DFT results

We ran GGA-PBEsol on a neutral missing indium atom (site 3 of 3) in Ga2In3Y3N8 (Pm, #6) (pure-element reservoirs, 32-atom supercell) (remark: doubtful) and found that its E_form is 6.30 eV. When a neutral In vacancy (site 2 of 4) in In4P3Sb (P1) (32-atom cell, from the pure elements) is calculated with DFT-LDA (remark: doubtful: it includes the strain energy of another functional's geometry), the E_form is 2.52 eV. We ran r²SCAN+SOC on hafnium incorporated on the scandium sublattice in B2 AuSc (substituted fraction x = 1/16) (remark: doubtful: it includes the strain energy of another functional's geometry) and found that its substitution energy E_sub is 0.88 eV. We ran BEEF-vdW on Cu6Pt2Mn (C2/m, #12) (remark: not the ground state) and found that its density of electronic states g(E) within roughly 0.2 eV on either side of the Fermi level is 0.353 states/eV per atom, its electron spin polarization in an energy window around E_F is -8.32 % and its max. atomic spin moment m_s is 3.536 μ_B. We ran HISS on a neutral sulfur self-interstitial in Zn7S5Te2 (Cm, #8) (supercell of 28 atoms) and found that its calculated maximum gap around the Fermi energy is 2.437 eV and its calculated occupied-unoccupied gap is 2.437 eV. When arsenic incorporated on the silicon sublattice (site 1 of 2) in keatite (SiO2) (substituted fraction x = 1/12) is calculated with r²SCAN, the total spin magnetic moment of the cell is 1 μ_B and the max. atomic spin moment m_s is 0.231 μ_B. We ran GGA-PBEsol on a neutral silver-on-gold antisite defect (next to 6 Ag, 4 Au and 2 Ge) in Ag5Au6Ge (Immm, #71) (pure-element reservoirs, 36-atom supercell) and found that its E_form is 0.04 eV. When a 2D sheet of ZrSeTe (P6_3mc, #186) (3 layers thick) is calculated with HSE06+D3(BJ), the E_vac − E_CBM is 4.87 eV. We ran r²SCAN on Mg2Sr5Ba5 (C2/m, #12) and found that its density of electronic states g(E) within roughly 0.4 eV on either side of the Fermi level is 1.335 states/eV per atom. We ran r²SCAN on a (0001)-oriented Mn surface (P6_3/mmc, #194) (t_film = 4.0 Å) and found that its density of electronic states g(E) within roughly 0.2 eV on either side of the Fermi level is 1.190 states/eV per atom. When MnKO4 (Pnma, #62) is calculated with HSE, the calculated VBM–CBM gap is 3.54 eV. We ran GGA-PBEsol on NiZr3Si3 (C2/m, #12) and found that its bulk modulus B is 162 GPa. When chromium incorporated on the niobium sublattice in NbTa2Sb (P4_2/mmc, #131) (substituted fraction x = 1/8) is calculated with r²SCAN, the substitution energy E_sub is 1.32 eV. We ran DFT-LDA on Cu4ScP2 (R-3m, #166) (remark: doubtful: it includes the strain energy of another functional's geometry) and found that its E_f is -0.49 eV atom⁻¹. We ran r²SCAN on a 2D sheet of Ta5S8 and found that its lattice parameter a is 3.270 Å, its b-axis lattice constant is 5.773 Å and its thickness between the outermost atoms is 9.560 Å. When the (010) surface of InAl2P3 (Cc) (17.8 Å film) is calculated with HISS, the calculated VBM–CBM gap is 2.26 eV. We ran r²SCAN on cadmium incorporated on the copper sublattice in ZnCuNiTi (F-43m, #216) (substituted fraction x = 1/8) and found that its density of electronic states g(E) within roughly 0.4 eV on either side of the Fermi level is 0.666 states/eV per atom. We ran HSE on a (110)-oriented ZnAuLaCa surface (F-43m, #216) (t_film = 10.3 Å) and found that its calculated VBM–CBM gap is 0.00 eV. We ran r²SCAN+rVV10 on oxygen incorporated on the bromine sublattice in a sheet of ScBr3 (substituted fraction x = 1/24) and found that its electron work function is 7.64 eV. We ran r²SCAN+D3(BJ) on Ga4In4SeTe7 (Pm, #6) and found that its lattice parameter a is 7.184 Å, its b-axis lattice constant is 4.152 Å and its cell parameter along the c axis is 17.40 Å. We ran HSE on a (100)-oriented GaNi2V surface (I4/mmm, #139) (t_film = 5.9 Å) (remark: doubtful: it includes the strain energy of another functional's geometry) and found that its surface energy is 2.16 J/m2. We ran AM05 on HfPdCo5Ge4 (Amm2, #38) (remark: doubtful: it includes the strain energy of another functional's geometry) and found that its E_f is -0.40 eV atom⁻¹. We ran r²SCAN on a (010)-oriented Mn2ScYCSi2 surface (Cm, #8) (t_film = 7.4 Å) and found that its density of electronic states g(E) within roughly 0.2 eV on either side of the Fermi level is 0.552 states/eV per atom, its electron spin polarization in an energy window around E_F is -8.47 % and its max. atomic spin moment m_s is 2.907 μ_B. When SnSi11 (C222, #21) is calculated with AM05, the calculated maximum gap around the Fermi energy is 0.390 eV and the calculated occupied-unoccupied gap is 0.390 eV.